{"compound": "Sc12Co6In", "space_group": "Im-3", "method": "DFT-r2SCAN", "bulk modulus [GPa]": 75}
{"compound": "Zr4GaC2", "space_group": "Cmcm", "system": "(131) surface", "method": "r2SCAN+rVV10", "surface energy [J/m2]": 2.27}
{"compound": "tetragonal lead neodymium oxide PbNdO", "space_group": "P4/nmm", "method": "DFT-HSE06", "remark": "4f levels left out", "computed band gap [eV]": 0.00}
{"compound": "Fe3Rh4Ge", "space_group": "P4/mmm", "method": "DFT-r2SCAN", "formation energy [eV/atom]": -0.31}
{"compound": "orthorhombic Gd₂O₂(CO₃) (gadolinium dioxycarbonate)", "space_group": "Cmcm", "method": "DFT-HSE06", "computed band gap [eV]": 5.84}
{"compound": "monoclinic Fe₇Si₄O₁₆", "space_group": "P2₁/c", "method": "r2SCAN+U", "formation energy [eV/atom]": -2.25}
{"compound": "monoclinic hafnium nitride Hf₄N₃", "space_group": "C2/m", "method": "DFT-r2SCAN", "magnetic moment [μB/atom]": 0.00}
{"compound": "(011̄)-oriented triclinic Ge₃Se₄ surface", "space_group": "P1̄", "system": "slab: large", "method": "the study of adsorption in HSE06+D4 (starting from r2SCAN+rVV10's structures)", "adsorption energy of CO by HSE06+D4 [eV]": -0.26}